- Sn2Te2Se (R-3m, rhombohedral), sheet, 1 layer: v2-sregTM (remark: doubtful: the k-mesh, or the interpolation on it, may be too coarse) density of states within about 0.2 eV of the Fermi energy 0.456 states/eV per atom
- Ni2W(110) surface (Immm, orthorhombic), 6.4 Å film: HSE06 density of states within about 0.2 eV of the Fermi energy 0.457 states/eV per atom
- Mo4Nb, (010) film, about 9 Å thick ({110} on the underlying cubic axes): SG4 density of states within about 0.2 eV of the Fermi energy 0.856 states/eV per atom
- RuMoGe(11-20) surface (P-6m2, hexagonal), 10.5 Å film: r2SCAN+D3(BJ)+SOC density of states within about 0.2 eV of the Fermi energy 0.689 states/eV per atom